First-principles data

| compound | symmetry | case | experiment | functional | result |
|---|---|---|---|---|---|
| Ga2PAs | Pmc21, No. 26 | - | - | DFT-PBE | lattice parameter along the a axis 3.966 Å; cell length b 6.865 Å; lattice parameter c 6.530 Å; mass density 4.582 g/cm^3; average nearest-neighbor distance ⟨d_NN⟩ 2.409 Å; minimum distance between any two atoms 2.385 Å |
| SnSiO4 | Pc, No. 7 | nitrogen substituting for oxygen (site 3 of 4), 6.25% N | - | DFT (r2SCAN) | lattice parameter along the a axis 5.265 Å; cell length b 5.370 Å; lattice parameter c 9.062 Å; mean distance between the dopant and the closest atom 1.744 Å; relative change in volume per atom 0.695 % |
| WMoO6 | P4mm, No. 99 | vanadium substituting for tungsten, 1 in 4 | - | DFT-PBEsol | lattice parameter along the a axis 5.267 Å; lattice parameter c 3.996 Å; average bond length at the dopant site (5 nearest neighbors) 1.819 Å; relative change in volume per atom -0.586 % |
| NbSnS4 | P-3m1, No. 164 | indium substituting for tin, 1 in 4 | - | PBE+D3(BJ) | lattice parameter along the a axis 3.503 Å; lattice parameter c 11.36 Å; average bond length at the dopant site (6 nearest neighbors) 2.566 Å; relative change in volume per atom -0.973 % |
| MgCd5Se5Te | Cm, No. 8 | antimony substituting for cadmium (site 2 of 5), 1 in 15 | - | DFT-PBEsol | lattice parameter along the a axis 14.47 Å; cell length b 4.378 Å; lattice parameter c 12.26 Å; average bond length at the dopant site (4 nearest neighbors) 2.853 Å; relative change in volume per atom 1.699 % |
| Li6PtPb2 | P-62m, No. 189 | germanium substituting for lead, 1 in 6 | - | DFT-PBEsol | lattice parameter along the a axis 7.710 Å; lattice parameter c 3.103 Å; relative change in volume per atom -2.484 % |
| rock salt tin antimonide | - | - | a = 6.13 Å (NaCl type), density = 6.94 g/cm³ (B1) | DFT-PBEsol | lattice parameter along the a axis 6.090 Å; mass density 7.073 g/cm^3; average nearest-neighbor distance ⟨d_NN⟩ 3.045 Å; minimum distance between any two atoms 3.045 Å |
| YRu3Al2 | P6/mmm, No. 191 | bismuth substituting for aluminum, 1 in 12 | - | DFT-PBEsol | lattice parameter along the a axis 5.449 Å; lattice parameter c 3.942 Å; average bond length at the dopant site (6 nearest neighbors) 2.625 Å; relative change in volume per atom 1.984 % |
| C14 Mg2Y | P63/mmc, No. 194 | strontium substituting for yttrium, 25% Sr | - | DFT-PBEsol | lattice parameter along the a axis 6.092 Å; lattice parameter c 9.876 Å; average bond length at the dopant site (16 nearest neighbors) 3.634 Å; relative change in volume per atom 4.424 % |
| TiSTe | - | chlorine substituting for sulfur in a sheet, under +3% of biaxial strain in its plane, 1 in 12 | - | DFT-PBEsol | lattice parameter along the a axis 3.626 Å; vertical height h between the lowest and highest atoms 3.090 Å; average bond length at the dopant site (3 nearest neighbors) 2.566 Å; relative variation of the area per atom 0.000 % |
| MgSn | Pmmn, No. 59 | - | - | DFT (LDA) | lattice parameter along the a axis 3.544 Å; cell length b 5.397 Å; lattice parameter c 4.839 Å; mass density 5.132 g/cm^3; average nearest-neighbor distance ⟨d_NN⟩ 2.995 Å; minimum distance between any two atoms 2.995 Å |
| Ga2AlNAs2 | Imm2, No. 44 | zinc substituting for gallium (next to 4 As), 1 in 10 | - | DFT-PBEsol | lattice parameter along the a axis 3.634 Å; cell length b 3.790 Å; lattice parameter c 15.66 Å; average bond length at the dopant site (4 nearest neighbors) 2.363 Å; relative change in volume per atom -0.222 % |